First-principles data

[CAM-B3LYP] Hg3Cd3Se2Te4 (Cm): calculated direct gap E_g,dir = 2.976 eV
[AM05] FeVSb (F-43m): formation energy per atom = -0.24 eV/atom
[hybrid DFT (HSE06)] Cd4MgSe2Te3 (R3m): calculated energy gap = 1.23 eV
[DFT (r2SCAN)] WK3O3F3 (R3): cell volume per atom = 17.1 Å^3/atom
[hybrid DFT (HSE06)] Ag4SrSb2 (R-3m), [11-20] axis strained uniaxially by +3%: DOS near E_F (about ±0.2 eV) = 0.082 states/eV per atom, strain energy per atom = 4.432 meV atom⁻¹, tension-positive uniaxial stress = 2.025 GPa
[DFT (PBEsol)] Al5PAs2Sb2 (Imm2) (remark: doubtful): static k value = 12.4
[optB86b-vdW] ZnCuMg4 (I422): DOS near E_F (about ±0.4 eV) = 0.357 states/eV per atom
[DFT (r2SCAN)] Mn3Mo2Si (R-3m), with the lattice vectors of Nb2Mn3Si: DOS near E_F (about ±0.2 eV) = 0.844 states/eV per atom, spin polarization P close to the Fermi level = 17.99 %, highest spin magnetic moment among all atomic sites = 2.286 Bohr magnetons